Simulation summary

With r2SCAN+U, we obtain for TlNp2Cl7 (C2/m) an energy above hull of 73 meV/atom and a density of 4.62 g/cm³.

With r²SCAN, we obtain for Li3TcH7 (P1) an electron mass (at 26° from b) of 1.7 m_e, an electron mass (at 4° from c) of 3.5 m_e and an electron mass (at 4° from the normal to the bc plane) of 23 m_e.

With r²SCAN, we obtain for ScZr2Ru (P4mm) an absorption of a small sphere in water (400 to 700 nm) of 14 μm²/μm³ and an absorption of a small sphere in water (700 to 1350 nm) of 4.5 μm²/μm³.

With r²SCAN, we obtain for Y3Cu4As4O2 (I4/mmm) a mean Bader charge (Y) of 2.01 e, a mean Bader charge (Cu) of 0.14 e, a mean Bader charge (As) of -0.94 e and a mean Bader charge (O) of -1.42 e.

Calculations on C12H18Cu4I4N4 (P-1) with r²SCAN yield a r2SCAN gap without the coupling of 2.86 eV.

Calculations on Co(OH)Cl (P63mc) with r2SCAN+U+rVV10 yield a net magnetic moment of 0.0 μB/atom.

With r²SCAN, we obtain for MnPd4Zn (C2/m) a states at the Fermi level of 0.32 per eV per atom.

With r²SCAN, we obtain for Sc4Mg (I4/mmm) a daylight through a 10 nm film of 32 %, a width of hyperbolic range of 0.00 eV and a mean interband ε2 from 800 to 2500 nm of 33.

Calculations on Cs3Ba2UTe6 (C2/m) with r2SCAN+rVV10 yield a distance to the next valence band of its spin of 0.00 eV.

With r2SCAN+rVV10, we obtain for AgMg2GeTe4 (I-42m) a colour CIELAB (L*) of 56, a colour CIELAB (a*) of 6, a colour CIELAB (b*) of 0.00 and a colour CIELAB (C*) of 6.

With r2SCAN+U, we obtain for KBa2Cr2F11 (I4/mmm) a mean Bader basin volume (K) of 22.9 Å³, a mean Bader basin volume (Ba) of 22.4 Å³, a mean Bader basin volume (Cr) of 7.4 Å³ and a mean Bader basin volume (F) of 15.0 Å³.

With r²SCAN, we obtain for TiTaZn4 (Pmmm) a resistivity times mean free path along worst axis of 30.4 ×10⁻¹⁶ Ω m².

Calculations on RbTlAl2Cl8 (R-3) with r2SCAN+rVV10 yield a nearest neighbours (Al–Cl) of 2.14 Å, a nearest neighbours (Tl–Cl) of 3.24 Å and a nearest neighbours (Rb–Cl) of 3.40 Å.

Calculations on K2SmHoTe4 (P2/m) with r2SCAN+rVV10 yield a nearest neighbours (Ho–Te) of 3.08 Å, a nearest neighbours (Sm–Te) of 3.13 Å and a nearest neighbours (K–Te) of 3.46 Å.

With r²SCAN, we obtain for La3Ir4Si4 (Immm) a mean Bader basin volume (La) of 20.2 Å³, a mean Bader basin volume (Ir) of 23.9 Å³ and a mean Bader basin volume (Si) of 14.8 Å³.

With r²SCAN, we obtain for RbSrScCl6 (P-31c) a r2SCAN gap without the coupling of 4.72 eV.